DFT results

- gas-phase reaction Si(CF3)(NMe2)3 → Si(CF3)(NMe2)2 + NMe2: a collision-limit estimate on PBE0-D3(BJ) (remark: not checked against measurements) log₁₀ of the upper-bound high-pressure-limit rate coefficient in s⁻¹ at 200 °C -22.8, log₁₀ of the upper-bound high-pressure-limit rate coefficient in s⁻¹ at 300 °C -15.3, log₁₀ of the upper-bound high-pressure-limit rate coefficient in s⁻¹ at 400 °C -10.1
- gas-phase reaction SiMe3(OH) → SiMe2(OH) + Me: a collision-limit estimate on ωB97M-V//PBE0-D3(BJ) (remark: not checked against measurements) log₁₀ of the upper-bound high-pressure-limit rate coefficient in s⁻¹ at 200 °C -25.2, log₁₀ of the upper-bound high-pressure-limit rate coefficient in s⁻¹ at 300 °C -17.6, log₁₀ of the upper-bound high-pressure-limit rate coefficient in s⁻¹ at 400 °C -12.2